Simulation summary

We ran PET-OMAD-S (machine-learned potential) on the (100) surface of TaSi$_{2}$C$_{3}$ [I$\bar{4}$m2] (d$_{slab}$ = 4.8 Å) and found that its surface energy is 2.13 J/m2.

We ran DFT-PBEsol on the (010) surface of Hg$_{3}$Zn$_{2}$Se$_{2}$Te$_{3}$ [Cm] (d$_{slab}$ = 4.3 Å) and found that its surface energy is 0.18 J/m2.

We ran DFT-HSE06 on the (11$\bar{2}$0) surface of SrZn$_{2}$F$_{6}$ [P$\bar{3}$1m] (d$_{slab}$ = 10.6 Å) and found that its surface energy is 0.52 J/m2.

We ran DFT-r2SCAN on the (110) surface of TiTaNbRu$_{3}$ [P4mm] (d$_{slab}$ = 6.5 Å) and found that its surface energy is 2.53 J/m2.